At the HSE06 level, the Mg-Ti-Cu-Pt compound MgTiCuPt (F-43m, cubic) shows a theoretical band gap of 0.0 eV.
According to PBEsol, Cd2SeO (P-4m2) has a theoretical band gap of 0.0 eV.
According to PBEsol+DMFT, LaNi4Ag (F-43m) has a theoretical band gap of 0.0 eV.
According to r2SCAN, AlGa3N3As (Cm) (on the lattice of AlGa3N3P) has a theoretical band gap of 0.0 eV.
At the HSE12s level, yttrium scandium silver sulfide (YScAg2S4) (Cmm2, orthorhombic) shows a theoretical band gap of 2.0 eV.
According to HSE06, In3P2Sb (I-4m2) (at 1 GPa) has a theoretical band gap of 0.7 eV.
According to HSE06, Sc3SiTeSe (Imm2, orthorhombic) has a theoretical band gap of 0.0 eV.
At the HSE06 level, SrCaLa2Pd4As4 (C2/m, monoclinic) shows a theoretical band gap of 0.0 eV.
At the PBEsol+DMFT level, the Pt-Ni-Cu-Ru compound Pt2Ni2CuRu3 (Fmmm, orthorhombic) (+1% biaxial strain parallel to (001)) shows a theoretical band gap of 0.0 eV.
At the GW (G₀W₀@HSE06) level, the Ba-Sr-Ag-Bi compound BaSrAgBi (F-43m, cubic) shows a theoretical band gap of 0.4 eV.
At the GW (G₀W₀@HSE06) level, BaHfN2O8 (C2/m) shows a theoretical band gap of 6.2 eV.
According to PBEsol+SOC, WNi4Al3 (I4/mmm) has a theoretical band gap of 0.0 eV.